{"formula": "VMn2Si", "sg": "Fm-3m", "xc": "PBE", "density of states N(E) averaged over approximately E_F ± 0.2 eV [states/eV per atom]": 0.599, "average Fermi velocity [10⁵ m/s]": 2.572, "DOS spin polarization near E_F [%]": -59.81, "maximum local spin moment [μB]": 0.670}
{"formula": "Pd5Cu2", "sg": "C2/m", "xc": "WC", "theoretical energy band gap [eV]": 0.00}